Simulation summary

| compound | symmetry | case | theory | remark | energy of substitution [eV] |
|---|---|---|---|---|---|
| GaAl₃O₆ | R3 | Cd_Ga center, substituted fraction x = 1/4 | RPBE | doubtful: it includes the strain energy of another functional's geometry | 4.32 |
| SiSn | P1 | B_Si center (site 4 of 4), substituted fraction x = 1/16 | DFT-PBE | doubtful: it includes the strain energy of another functional's geometry | 0.93 |
| orthorhombic HfSrO₃ | Pnma | Zr_Hf center, substituted fraction x = 1/8 | DFT-PBEsol | - | 0.23 |
| Li₅NCl₂ | R3̄m | C_N center, substituted fraction x = 1/4 | DFT-PBEsol | - | 4.02 |